PBEsol+SOC predicts that the (110) surface of GdCu2In (Fm-3m) (4.6 Å film) has a work function Φ of 3.23 eV.
SOGGA gives Rb2NbCl6 (Fm-3m) a mean density of states in a window of roughly ±0.4 eV centred on EF of 0.792 states/eV per atom.
r2SCAN gives K_Cs in orthorhombic CsBF₄ (Pnma) (1-in-4 replacement) a lattice parameter a of 9.470 Å, a unit-cell edge length b of 5.621 Å, a c-axis lattice parameter of 7.574 Å, an average distance from the impurity site to the 17 nearest atoms of 3.221 Å and a per-atom volume change ΔV/V0 of -5.438 %.
SevenNet-l3i5 (machine-learned potential) gives tetragonal sodium magnesium antimonide NaMgSb (P4/nmm) a formation energy of -0.52 eV/atom.